Al$_{2}$Si$_{2}$O$_{7}$ (space group C2/c, no. 15) by GW (G0W0 from r²SCAN) -> calculated band gap 8.88 eV